At the r2SCAN level, an O atom (neighbours In at 2.07 Å (which has 5 O), Zn at 2.08 Å (4 O), In at 2.12 Å (5 O); 2.0 Å from the defect) at an O vacancy holding one H (charge -1; as H on metal; the missing O was bonded to 3 In and 1 Zn; nearest metals Zn at 1.5 Å, Zn at 1.7 Å, Zn at 1.8 Å, Zn at 2.4 Å and Zn at 3.2 Å) in amorphous form of InGaZnO4 (remark: not checked against measurements; a learned potential made the glass; metals trap two of the electrons, and in HSE06 such forms are almost never as stable as charge +1; includes a lasting rearrangement of the glass; without the cell's charged background, about 0.2 eV higher per unit of positive charge; with the core hole its sign may differ) shows an initial-state chemical shift of the O 1s binding energy from its mean in the defect-free film of -0.64 eV and an O 1s binding energy shift without final-state effects, relative to the same atom in the absence of the defect of -0.48 eV.